Calculated properties

AlAs in F-43m, O on As's site at the Al core of the 30° Shockley partial, Burgers vector 1/6⟨112⟩, line along ⟨110⟩, glide plane (111), core structure: glide set, with its core atoms paired along the line, one defect per 16.1 Å of line
functional: HSE06 on r2SCAN geometries
remark: not checked against measurements; includes the potential of a charged line, which depends on the cell
charge transition level ε(+1/-1) at the dislocation core, relative to the bulk VBM: 1.47 eV

hexagonal AlN in P6₃mc, H_i at a pure-edge threading dislocation with b = 1/3⟨11-20⟩, Burgers vector 1/3⟨11-20⟩, line along [0001], glide plane (1-100), core structure: 4 ring, one defect per 10.0 Å of line
functional: DFT-r2SCAN
remark: not checked against measurements
charge transition level ε(+1/-1) at the dislocation core, relative to the bulk VBM: 2.30 eV
+1/-1 charge-state transition energy in the bulk crystal, away from the dislocation, referenced to the bulk valence band edge: 2.61 eV

GaAs in F-43m, As on Ga's site at the Ga core of the Lomer edge dislocation, Burgers vector 1/2⟨110⟩, line along ⟨110⟩, glide plane (001), core structure: 5/7 ring, one defect per 16.0 Å of line
functional: DFT-r2SCAN
remark: not checked against measurements; the crystal between the cell's cores is strongly sheared
+2/+1 charge-state transition energy in the bulk crystal, away from the dislocation, referenced to the bulk valence band edge: 0.22 eV
+1/0 charge-state transition energy in the bulk crystal, away from the dislocation, referenced to the bulk valence band edge: 0.61 eV

hexagonal CSi in P6₃mc, Ga substituting for Si at an a-type threading edge dislocation (TED), 4H form, slip vector 1/3⟨11-20⟩ on (11̄00), line sense along [0001], best core structure found by energy, defect repeat distance along the line 10.1 Å
functional: DFT-r2SCAN
remark: not checked against measurements
charge transition level ε(0/-1) at the dislocation core, relative to the bulk VBM: 1.04 eV
0/-1 charge-state transition energy in the bulk crystal, away from the dislocation, referenced to the bulk valence band edge: 0.11 eV

cubic Si in Fd3̄m, interstitial silicon atom at a 90° Shockley partial dislocation, Burgers vector 1/6⟨112⟩, line along ⟨110⟩, glide plane (111), core structure: glide set, with the single-period reconstruction, one defect per 15.4 Å of line
functional: DFT-r2SCAN
remark: not checked against measurements
charge transition level ε(0/-1) at the dislocation core, relative to the bulk VBM: 0.54 eV
+2/+1 charge-state transition energy in the bulk crystal, away from the dislocation, referenced to the bulk valence band edge: 0.42 eV
+1/0 charge-state transition energy in the bulk crystal, away from the dislocation, referenced to the bulk valence band edge: 0.47 eV

cubic InP in F4̄3m, missing indium atom in the indium-terminated core of the 90° Shockley partial, Burgers vector 1/6⟨112⟩, line along ⟨110⟩, glide plane (111), core structure: glide set, with the double-period reconstruction, one defect per 16.7 Å of line
functional: DFT-r2SCAN
remark: not checked against measurements; a neighbour fills the vacancy at the core or in the bulk
+3/+1 charge-state transition energy in the bulk crystal, away from the dislocation, referenced to the bulk valence band edge: 0.07 eV
+1/-3 charge-state transition energy in the bulk crystal, away from the dislocation, referenced to the bulk valence band edge: 0.80 eV

cubic CdTe in F4̄3m, silver interstitial at the Cd-core 30-degree Shockley partial, Burgers vector 1/6⟨112⟩, line along ⟨110⟩, glide plane (111), core structure: glide set, unreconstructed, one defect per 18.5 Å of line
functional: HSE06 on r2SCAN geometries
remark: not checked against measurements; includes the potential of a charged line, which depends on the cell
charge transition level ε(+1/-1) at the dislocation core, relative to the bulk VBM: 1.06 eV

cubic GaP in F4̄3m, As_Ga at the Ga core of the Lomer edge dislocation, Burgers vector 1/2⟨110⟩, line along ⟨110⟩, glide plane (001), core structure: 5/7 ring, one defect per 15.4 Å of line
functional: DFT-r2SCAN
remark: not checked against measurements; the crystal between the cell's cores is strongly sheared
+2/+1 charge-state transition energy in the bulk crystal, away from the dislocation, referenced to the bulk valence band edge: 0.43 eV
+1/0 charge-state transition energy in the bulk crystal, away from the dislocation, referenced to the bulk valence band edge: 0.87 eV